PBEsol on HSE06 geometries run on bixbyite In2O3 (space group Ia-3), N-for-O substitution next to a F interstitial, charge -1, spin 1/2, about C1 symmetry, nucleus: In with 5 O at 2.14 to 2.29 Å and 1 N at 2.18 Å, 2.18 Å from the atom with the most spin (remark: a lower, rearranged state exists; the sign means little, as η is near 1) finished: indium-115 quadrupole coupling constant eQV_zz/h = 85.6 MHz